| formula | symmetry | system | theory | remark | computed band gap [eV] |
|---|---|---|---|---|---|
| D019 Fe3Ga | - | - | LDA | - | 0.0 |
| In4P2AsSb | #156 | - | LDA | - | 0.0 |
| Ba3Sb2P | P-62m | - | r²SCAN | - | 0.5 |
| FeO | #194 | spins parallel | HSE12 | doubtful: the run may have ended in a false, metastable or unconverged electronic or spin state | 0.0 |
| C14H4Se12 | P-1 | on the lattice of C14H4S12 | rVV10 | - | 0.3 |
| Zr4Ti4Ag3Au | #107 | - | HSE06 | - | 0.0 |
| AgTi4 | #166 | on the lattice of AgAl4 | HSEsol | - | 0.0 |
| Rb2LiNF6 | #225 | - | r²SCAN | - | 3.0 |
| Be2Si2P3As | #5 | - | PBEsol | - | 0.8 |
| HfZr2TiO8 | #21 | +1.5% biaxial strain in the (010) plane | DSH | - | 5.6 |
| Ti2TaMo | #123 | - | PBEsol | - | 0.0 |
| CsMnOSe | #129 | - | PBEsol | not the ground state | 0.0 |
| Zr3Pd2Ni2Bi2As2 | Pm | on the lattice of Zr3Pd2Ni2Bi2Sb2 | PBEsol | - | 0.0 |
| NaLi2AgI4 | #82 | - | HSE06 | - | 4.2 |
| Ge5SnS5Se | #156 | -4.5% biaxial strain in the (10-10) plane | HSE06 | - | 0.0 |
| CrGeO4 | #113 | on the lattice of MoGeO4 | TASK | - | 0.0 |